DFT results

compound, space group, case, method, workfunction [eV]
trigonal Bi₂Mg₂Yb (112̄2) surface, "P3̄m1, trigonal", -, r²SCAN, 4.45
trigonal Al₃Cu₂ (011̄2) surface, "P3̄m1, trigonal", -, r²SCAN, 4.59
orthorhombic AlPdY (112) surface, -, -, r²SCAN, 3.80
antiperovskite InNi₃N (310) surface, -, no spin, r²SCAN, 4.57
tetragonal Zr₅Si₃ (211) surface, "I4/mcm, tetragonal", -, r²SCAN, 3.15
monoclinic iron germanide (311̄) surface, -, -, r²SCAN, 4.38
trigonal Zr₄N (011̄4) surface, "P3̄m1, trigonal", -, r²SCAN, 3.14
Fe8Al, I4/mmm, (001) surface, r²SCAN, 3.82